{"compound": "HfZr4NbN6", "space_group": "Cm, #8", "system": "+1.5% biaxial strain in the (001) plane", "method": "GGA-PBEsol", "density of states within about 0.4 eV of the Fermi energy [states/eV per atom]": 0.356, "strain energy [meV atom⁻¹]": 9.128, "mean in-plane stress σ∥ (positive = tensile) [GPa]": 8.549}
{"compound": "ZrTa2Ge3", "space_group": "P-3m1, #164", "method": "MACE-MPA-0 (machine-learned potential)", "c44 [GPa]": 113.0}
{"compound": "MnP-type PtGe", "space_group": "Pnma, #62", "system": "+1% uniaxial strain along [010]", "method": "GGA-PBEsol", "density of states within about 0.2 eV of the Fermi energy [states/eV per atom]": 0.256, "strain energy [meV atom⁻¹]": 0.606, "stress along the uniaxial loading direction (positive for tension) [GPa]": 1.008}
{"compound": "RuCoNi2Si8", "space_group": "P2/m, #10", "system": "-3% biaxial strain in the (001) plane", "method": "GGA-PBE", "average volume per atom [Å3/atom]": 13.3}
{"compound": "TaOBr3", "space_group": "C2/m", "method": "r²SCAN", "remark": "doubtful: it includes the strain energy of another functional's geometry", "formation energy per atom [eV atom⁻¹]": -1.76}
{"compound": "wurtzite ZnO", "method": "GW (G₀W₀@PBEsol)", "computed smallest direct gap [eV]": 2.030, "experiment": "band gap = 3.2 eV (wurtzite)"}
{"compound": "Al2WHfN4", "space_group": "P3m1, #156", "method": "GGA-PBE", "density of states within about 0.4 eV of the Fermi energy [states/eV per atom]": 0.247}
{"compound": "ordered GeS0.125Se0.875", "space_group": "Pm, #6", "system": "+3% biaxial strain in the (001) plane, other dimensions held", "method": "GGA-PBE", "computed smallest direct gap [eV]": 0.977}
{"compound": "YSc3Al3N7", "space_group": "I4mm, #107", "method": "GGA-PBE", "average volume per atom [Å3/atom]": 10.9}
{"compound": "NbSe2", "system": "isolated sheet, +1.2% biaxial strain in its plane", "method": "PET-MAD-S 1.6 (machine-learned potential)", "remark": "without LO-TO splitting", "highest Γ-point phonon frequency [1/cm]": 273}
{"compound": "Sc3InN4", "space_group": "P4/mmm", "system": "-2% uniaxial strain along [100]", "method": "GGA-PBEsol", "strain energy [meV atom⁻¹]": 5.627, "stress along the uniaxial loading direction (positive for tension) [GPa]": -7.706}
{"compound": "1T-SnSe2", "space_group": "P-3m1", "system": "+2% uniaxial strain along [1-100]", "method": "HSE06@PBE", "computed bandgap [eV]": 0.79, "experiment": "unstrained SnSe2 (CdI2 type (C6), P-3m1): band gap = 1.0 eV (indirect)"}